Calculated properties

SiC (F-43m), O on C's site at the C core of the Lomer edge dislocation, Burgers vector 1/2⟨110⟩, line along ⟨110⟩, glide plane (001), core structure: 5/7 ring, one defect per 12.3 Å of line by DFT-r2SCAN (remark: the crystal between the cell's cores is strongly sheared) -> shortest interatomic distance to O at the core in charge state +2 1.83 Å, q_Löwdin(O) at the dislocation core, defect charge q = +2 -0.67 e, distance of the lowest-energy site from the dislocation core centre, charge state +2 2.6 Å, Voronoi excess volume, before segregation, of its most favourable core site at charge +2 -13.3 %
BAs (F-43m), interstitial O at the As core of the 90° Shockley partial, Burgers vector 1/6⟨112⟩, line along ⟨110⟩, glide plane (111), core structure: glide set, with the double-period reconstruction, one defect per 13.5 Å of line by DFT-r2SCAN -> d$_{min}$(O–X) in bulk, X = any neighboring atom, charge state 0 1.38 Å, Lowdin charge of O, bulk defect in charge state 0 -0.59 e, relaxation volume Ω$_{rel}$ in the bulk for charge state 0 12.5 Å³